Computed values

With PET-OMat-S+D3(BJ) (machine-learned potential), we obtain for Bi on the Mo site (Bi_Mo) (site 1 of 3) in WMo3S2Se6 (Cm, no. 8) (1 in 6) a substitutional energy of 5.1 eV.
With r²SCAN, we obtain for Sn on the Si site (Sn_Si) (next to 4 Si and 4 Zr) in zirconium disilicide (ZrSi2) (Cmcm, no. 63) (under +1.2% of biaxial strain in the (001) plane, 1 in 20) (remark: doubtful: it includes the strain energy of another functional's geometry) a substitutional energy of 0.5 eV.
Calculations on vanadium on the Hf site in ordered Hf0.5Zr0.5N (P-3m1, no. 164) (1 in 8) with PET-MAD-S 1.6 (machine-learned potential) yield a substitutional energy of 1.8 eV.
Calculations on P on the Si site (P_Si) (site 2 of 3) in ordered Ge0.4Si0.6 (C2/m, no. 12) (1 in 18) with PBE yield a substitutional energy of 0.4 eV.
With SevenNet-l3i5 (machine-learned potential), we obtain for S on the O site (S_O) (site 2 of 4) in HfZr2TiO8 (P2, no. 3) (1 in 32) a substitutional energy of 4.3 eV.
Calculations on In on the Al site (In_Al) in ordered Ga0.5Al0.5P (R3m, no. 160) (1 in 7) with PBEsol+D3 (remark: doubtful: it includes the strain energy of another functional's geometry) yield a substitutional energy of 0.5 eV.
With LDA, we obtain for I on the Cl site (I_Cl) (site 2 of 3) in Na4AgCl5 (Immm, no. 71) (1 in 15) (remark: doubtful: it includes the strain energy of another functional's geometry) a substitutional energy of 0.9 eV.
Calculations on Ge on the Ga site (Ge_Ga) (site 3 of 6) in Ga3AsSb2 (Pm, no. 6) (1 in 12) with r²SCAN (remark: doubtful: it includes the strain energy of another functional's geometry) yield a substitutional energy of 1.0 eV.
With PBE, we obtain for zinc at the boron position in low-pressure magnesium boronitride (1 in every 8 substituted) a substitutional energy of 3.6 eV.
With SevenNet-0+D3(BJ) (machine-learned potential), we obtain for Sn on the Mo site (Sn_Mo) (site 2 of 2) in WMoTe2SSe (P1, no. 1) (1 in 4) a substitutional energy of 1.5 eV.
Calculations on N on the O site (N_O) (site 2 of 3) in RhIr3O8 (Cmmm, no. 65) (1 in 16) with MACE-MPA-0 (machine-learned potential) yield a substitutional energy of 2.8 eV.
With r²SCAN, we obtain for Cl on the Te site (Cl_Te) in PbCdTe2 (R-3m, no. 166) (1 in 14) (remark: doubtful: it includes the strain energy of another functional's geometry) a substitutional energy of -1.1 eV.